First-principles data

DFT (PBEsol) predicts that Cs₂CaMg₂S₄ (C2/m) has a shear modulus (Hill average) of 17.77 GPa, a Young's modulus (Hill average) of 44.41 GPa, a Poisson's ratio (Hill average) of 0.250, a longitudinal speed of sound in a polycrystal of 4.044 km/s and a transverse speed of sound in a polycrystal of 2.336 km/s.
PET-OMAD-S (machine-learned potential) predicts that Sr₂ScAlO₆ (Fm3̄m) has a shear modulus (Hill average) of 61.93 GPa, a Young's modulus (Hill average) of 162.7 GPa, an elastic constant C11 of 270.6 GPa, an elastic constant C12 of 83.20 GPa, an elastic constant C44 of 46.66 GPa and a Poisson's ratio (Hill average) of 0.314.
PET-OMat-S (machine-learned potential) gives Ca₆Ni₃Pd₂Rh (Immm) a shear modulus (Hill average) of 10.28 GPa, a Young's modulus (Hill average) of 29.02 GPa, a highest zone-centre vibration of the computed cell of 222.8 cm⁻¹, an energy of mixing from Ca2NiPd and Ca2NiRh in the Fm-3m structure of 1.844 meV/atom, a Poisson's ratio (Hill average) of 0.412 and a longitudinal speed of sound in a polycrystal of 3.745 km/s.
DFT-LDA gives YBiO₂I₂ (P4mm) a shear modulus (Hill average) of 24.35 GPa, a Young's modulus (Hill average) of 60.24 GPa, an elastic constant C11 of 125.6 GPa, an elastic constant C12 of 39.12 GPa and an elastic constant C13 of 16.84 GPa.
DFT (PBEsol) gives Hf2PtNiGe2 (P-4m2) a shear modulus (Hill average) of 75.46 GPa, a Young's modulus (Hill average) of 195.5 GPa, an elastic constant C11 of 262.4 GPa, an elastic constant C12 of 88.80 GPa and an elastic constant C13 of 122.0 GPa.
PET-OMAD-S (machine-learned potential) gives Cu₃AlGa₂S₆ (C2/m) a shear modulus (Hill average) of 20.94 GPa, a Young's modulus (Hill average) of 57.49 GPa, a highest zone-centre vibration of the computed cell of 446.4 cm⁻¹, an energy of mixing from CuGaS2 and CuAlS2 in the R-3m structure of 0.880 meV/atom, a Poisson's ratio (Hill average) of 0.373 and a longitudinal speed of sound in a polycrystal of 5.040 km/s.
DFT (PBEsol) gives chalcopyrite AgAlTe₂ a shear modulus (Hill average) of 17.55 GPa, a Young's modulus (Hill average) of 47.15 GPa, an elastic constant C11 of 66.14 GPa, an elastic constant C12 of 42.26 GPa, an elastic constant C13 of 42.94 GPa and an elastic constant C33 of 62.72 GPa.
r2SCAN+D3(BJ) gives V₄C₂AsP₃ (Pm) (remark: doubtful: the cell is unstable against strain in DFT) a shear modulus (Hill average) of 88.98 GPa, a Young's modulus (Hill average) of 230.7 GPa and a Poisson's ratio (Hill average) of 0.296.
PET-MAD-S 1.6 (machine-learned potential) gives LuAl2GaN4 (Pmm2) a shear modulus (Hill average) of 80.38 GPa, a Young's modulus (Hill average) of 209.8 GPa, a Poisson's ratio (Hill average) of 0.305, a longitudinal speed of sound in a polycrystal of 6.833 km/s, a transverse speed of sound in a polycrystal of 3.618 km/s and an elastic Debye temperature of 526.0 K.
PET-OMAD-S (machine-learned potential) gives BaPd5 (P6/mmm) a shear modulus (Hill average) of 46.53 GPa, a Young's modulus (Hill average) of 123.0 GPa, an elastic constant C11 of 152.4 GPa, an elastic constant C12 of 77.26 GPa, an elastic constant C13 of 96.43 GPa and an elastic constant C33 of 211.0 GPa.
DFT (PBEsol) gives Zr2TiHfO8 (Imm2) a shear modulus (Hill average) of 98.19 GPa, a Young's modulus (Hill average) of 255.9 GPa, a Poisson's ratio (Hill average) of 0.303, a longitudinal speed of sound in a polycrystal of 7.503 km/s and a transverse speed of sound in a polycrystal of 3.988 km/s.
PET-MAD-S 1.6 (machine-learned potential) gives RaCd₂As₂ (P3̄m1) a shear modulus (Hill average) of 14.42 GPa, a Young's modulus (Hill average) of 39.06 GPa, an elastic constant C11 of 74.27 GPa, an elastic constant C12 of 28.01 GPa, an elastic constant C13 of 31.92 GPa and an elastic constant C33 of 71.37 GPa.
MACE-MPA-0 (machine-learned potential) predicts that Ti₄GaSi (I422) has a shear modulus (Hill average) of 55.68 GPa, a Young's modulus (Hill average) of 147.9 GPa, an elastic constant C11 of 213.1 GPa, an elastic constant C12 of 133.3 GPa, an elastic constant C13 of 99.64 GPa and an elastic constant C33 of 202.3 GPa.
PET-OMat-S (machine-learned potential) gives Sc₂LaCu (P4mm) a shear modulus (Hill average) of 21.81 GPa, a Young's modulus (Hill average) of 57.42 GPa, an elastic constant C11 of 81.43 GPa, an elastic constant C12 of 33.06 GPa, an elastic constant C13 of 44.59 GPa and an elastic constant C33 of 62.16 GPa.
PET-OMat-S (machine-learned potential) predicts that Ga₂Al₃As₄Bi (R3m) has a shear modulus (Hill average) of 31.78 GPa, a Young's modulus (Hill average) of 79.88 GPa, an elastic constant C11 of 97.95 GPa, an elastic constant C12 of 31.87 GPa, an elastic constant C13 of 30.11 GPa and an elastic constant C33 of 113.2 GPa.
DFT (PBEsol) gives CdZn₄S₂Te₃ (Cm) a shear modulus (Hill average) of 24.39 GPa, a Young's modulus (Hill average) of 63.96 GPa, a Poisson's ratio (Hill average) of 0.311, a longitudinal speed of sound in a polycrystal of 4.057 km/s, a transverse speed of sound in a polycrystal of 2.124 km/s and an elastic Debye temperature of 241.2 K.
GFN1-xTB (tight binding) gives InGa3Al2P6 (Pmm2) a shear modulus (Hill average) of 36.08 GPa, a Young's modulus (Hill average) of 92.62 GPa, a Poisson's ratio (Hill average) of 0.283, a Vickers hardness (empirical estimate) of 5.449 GPa, a longitudinal speed of sound in a polycrystal of 5.874 km/s and a transverse speed of sound in a polycrystal of 3.229 km/s.
PET-OMat-S (machine-learned potential) predicts that ZrVSb (I4/mmm) has a shear modulus (Hill average) of 46.54 GPa, a Young's modulus (Hill average) of 123.9 GPa, an elastic constant C11 of 149.1 GPa, an elastic constant C12 of 94.92 GPa, an elastic constant C13 of 107.9 GPa and an elastic constant C33 of 205.4 GPa.
PET-MAD-S 1.6 (machine-learned potential) gives SnPb₆S₃Te₄ (Cm) a shear modulus (Hill average) of 13.17 GPa, a Young's modulus (Hill average) of 33.60 GPa, a Poisson's ratio (Hill average) of 0.276, a longitudinal speed of sound in a polycrystal of 2.431 km/s, a transverse speed of sound in a polycrystal of 1.352 km/s and an elastic Debye temperature of 140.6 K.
DFT (PBEsol) gives LiInSi₂O₆ (C222) a shear modulus (Hill average) of 22.25 GPa, a Young's modulus (Hill average) of 62.03 GPa, a Poisson's ratio (Hill average) of 0.394, a longitudinal speed of sound in a polycrystal of 6.353 km/s and a transverse speed of sound in a polycrystal of 2.658 km/s.
DFT (r2SCAN) predicts that CdSnSb2 (I-42d) has a shear modulus (Hill average) of 20.30 GPa, a Young's modulus (Hill average) of 52.60 GPa, an elastic constant C11 of 60.63 GPa, an elastic constant C12 of 33.92 GPa, an elastic constant C13 of 34.06 GPa and an elastic constant C33 of 60.28 GPa.
MACE-MPA-0 (machine-learned potential) predicts that Zr8Fe3Ni (P422) has a shear modulus (Hill average) of 21.08 GPa, a Young's modulus (Hill average) of 59.56 GPa, a highest zone-centre vibration of the computed cell of 230.6 cm⁻¹, an energy of mixing from Zr2Ni and Zr2Fe in the I4/mcm structure of 0.965 meV/atom, a Poisson's ratio (Hill average) of 0.413 and a longitudinal speed of sound in a polycrystal of 4.470 km/s.
DFT (PBEsol) predicts that BaMg₂P₂O₈ (P3̄) has a shear modulus (Hill average) of 23.95 GPa, a Young's modulus (Hill average) of 64.72 GPa, an elastic constant C11 of 110.7 GPa, an elastic constant C12 of 57.63 GPa and an elastic constant C13 of 53.58 GPa.
DFT-LDA gives Ba2AlTaO6 (Fm-3m) a shear modulus (Hill average) of 118.0 GPa, a Young's modulus (Hill average) of 293.2 GPa, an elastic constant C11 of 305.0 GPa, an elastic constant C12 of 132.1 GPa and an elastic constant C44 of 145.3 GPa.
PET-OMat-S+D3(BJ) (machine-learned potential) gives Ba₂TcH₇ (Cm) a shear modulus (Hill average) of 11.44 GPa, a Young's modulus (Hill average) of 31.15 GPa, a Poisson's ratio (Hill average) of 0.362, a longitudinal speed of sound in a polycrystal of 3.412 km/s, a transverse speed of sound in a polycrystal of 1.587 km/s and an elastic Debye temperature of 221.4 K.
In the lab, BeO (P63mc) shows a shear modulus of 145 GPa (ceramic, Thermalox grade, sample density 2.84 g/cm3) and a Young's modulus of 310 GPa (ceramic, 98% BeO). DFT (PBEsol) predicts that BeO (P6₃/m) has a shear modulus (Hill average) of 98.33 GPa, a Young's modulus (Hill average) of 248.0 GPa, an elastic constant C11 of 285.7 GPa, an elastic constant C12 of 107.7 GPa and an elastic constant C13 of 104.1 GPa.
MACE-MPA-0 (machine-learned potential) gives CaAgInSi2 (I-4m2) a shear modulus (Hill average) of 14.46 GPa, a Young's modulus (Hill average) of 40.17 GPa, an elastic constant C11 of 88.85 GPa, an elastic constant C12 of 33.21 GPa, an elastic constant C13 of 48.05 GPa and an elastic constant C33 of 116.3 GPa.
SevenNet-l3i5 (machine-learned potential) predicts that K₂H₂SSe (Pm) has a shear modulus (Hill average) of 6.59 GPa, a Young's modulus (Hill average) of 17.07 GPa, a Poisson's ratio (Hill average) of 0.295, a longitudinal speed of sound in a polycrystal of 3.283 km/s, a transverse speed of sound in a polycrystal of 1.771 km/s and an elastic Debye temperature of 200.8 K.
PET-MAD-S 1.6+D3(BJ) (machine-learned potential) predicts that La₄TeSe₃At₄ (Cm) has a shear modulus (Hill average) of 5.51 GPa, a Young's modulus (Hill average) of 14.90 GPa and a Poisson's ratio (Hill average) of 0.352.
SevenNet-l3i5 (machine-learned potential) predicts that BaSr2Zn3O6 (C2) has a shear modulus (Hill average) of 30.62 GPa, a Young's modulus (Hill average) of 82.20 GPa, a highest zone-centre vibration of the computed cell of 586.2 cm⁻¹, an energy of mixing from BaZnO2 and SrZnO2 in the P3121 structure of 0.216 meV/atom, a Poisson's ratio (Hill average) of 0.342 and a longitudinal speed of sound in a polycrystal of 5.003 km/s.
DFT (PBEsol) predicts that SbAlPAs (Cc) has a shear modulus (Hill average) of 26.21 GPa, a Young's modulus (Hill average) of 65.87 GPa, a Poisson's ratio (Hill average) of 0.257, a longitudinal speed of sound in a polycrystal of 4.068 km/s, a transverse speed of sound in a polycrystal of 2.328 km/s and an elastic Debye temperature of 275.4 K.
MACE-MPA-0 (machine-learned potential) predicts that NaFePb₂O₆ (R3) has a shear modulus (Hill average) of 45.98 GPa, a Young's modulus (Hill average) of 118.5 GPa, an elastic constant C11 of 177.2 GPa, an elastic constant C12 of 81.09 GPa, an elastic constant C13 of 54.29 GPa and an elastic constant C33 of 127.0 GPa.